formula; space group; system; experiment; functional; remark; result
LaScP2; R-3m; -; -; r2SCAN; -; "a-axis length 4.038 angstrom; c lattice constant 19.67 angstrom; D_calc 4.410 g cm⁻³; average nearest-neighbor distance 2.800 angstrom"
SrMgCu; P4/nmm; -; -; LDA; -; enthalpy of formation 0.0 eV atom⁻¹
RbNaAg2Se2; P-3m1; -; -; HSE06; -; computed VBM–CBM gap 0.9 eV
K2Na2STe; P4mm; -; -; PBEsol; -; atomic volume 30 A^3/atom
B2 iron monoaluminide; -; -; -; OFR2; -; total magnetic moment per atom 0.3 μB/atom
cubic perovskite BaFeO3; -; at 1.5 GPa; -; r2SCAN+SOC; -; "D(E) averaged from about 0.2 eV below to about 0.2 eV above EF 0.139 states/eV per atom; maximum site-projected spin moment 3.432 Bohr magnetons; largest single-atom μ_orb (magnitude) 0.015 Bohr magnetons"
LaHSe2; P21/m; -; -; SevenNet-0 (machine-learned potential); doubtful: the cell is unstable against strain in DFT; "Voigt–Reuss–Hill shear modulus 10.32 GPa; VRH Young's modulus 27.34 GPa; ν_VRH 0.325; aggregate compressional wave velocity VP 2.834 km/s; transverse wave speed cT in a polycrystalline solid 1.444 km/s; Debye temperature (elastic) 164.8 K"
CsCl-type CsI; Pm-3m; at 0.5 GPa; CsI (CsCl type, Pm-3m) at ambient pressure: bulk modulus = 12.6 GPa (286 K, adiabatic, from single-crystal constants, ultrasonic pulse); PBEsol; -; bulk modulus B0 15 GPa
Hf2VC; P63/mmc; -; -; PET-OMat-S (machine-learned potential); -; wavenumber of the lowest-lying optical phonon at the Brillouin zone centre (negative if imaginary) 35.69 cm^-1
D019 Fe3Sn; P63/mmc; [11-20], [0001] shear strain component = +5.4%; -; PBEsol; -; computed VBM–CBM gap 0.0 eV
KLaTi2O6; C2/m; under uniaxial strain of +2% in the [010] direction; -; PBEsol+U; -; computed VBM–CBM gap 4.0 eV
KAg2InCl6; R-3; -; -; r2SCAN; doubtful; harmonic average of the effective mass of holes over crystal directions 4.004 mₑ